crystal  theory  remark  result
a-Al$_{0.59}$Si$_{0.33}$Sr$_{0.08}$O$_{1.625}$  r2SCAN+rVV10  a learned potential made the glass; this method failed its lab check; its conductivities tend to be low  thermal conductivity at 600 K from Allen-Feldman theory 1.30 W/mK
a-Ca$_{0.5}$Si$_{0.5}$O$_{1.5}$  r2SCAN+rVV10  a learned potential made the glass; this method failed its lab check; its conductivities tend to be low  thermal conductivity at 600 K from Allen-Feldman theory 0.942 W/mK
a-Ge$_{0.08}$Sb$_{0.36}$Te$_{0.56}$  r2SCAN+rVV10  a learned potential made the glass; this method failed its lab check; its conductivities tend to be low  thermal conductivity at 600 K from Allen-Feldman theory 0.155 W/mK
amorphous Hf82Mg10La8 oxide  r2SCAN+rVV10  a learned potential made the glass; this method failed its lab check; its conductivities tend to be low  thermal conductivity at 100 K from Allen-Feldman theory 0.413 W/mK; thermal conductivity at 150 K from Allen-Feldman theory 0.573 W/mK; thermal conductivity at 200 K from Allen-Feldman theory 0.694 W/mK; thermal conductivity at 250 K from Allen-Feldman theory 0.782 W/mK; thermal conductivity at 400 K from Allen-Feldman theory 0.923 W/mK; thermal conductivity at 500 K from Allen-Feldman theory 0.966 W/mK